{"formula": "SnBeS2", "sg": "R-3m", "case": "1.5 GPa", "xc": "SevenNet-l3i5 (machine-learned potential)", "volume [Å³ per atom]": 17}
{"formula": "Sc5Pt4Ga", "sg": "P4/mmm", "xc": "r2SCAN", "volume [Å³ per atom]": 18}
{"formula": "InGa2BSb4", "sg": "R3m", "xc": "HISS", "volume [Å³ per atom]": 27}
{"formula": "Ge3AsO4F3", "sg": "R3", "xc": "optPBE-vdW", "volume [Å³ per atom]": 17}